DFT results

Formula  Space group  Functional  Theoretical direct gap E<sub>g</sub>,dir [eV]
CdSiS  P3m1  r²SCAN+rVV10  0.729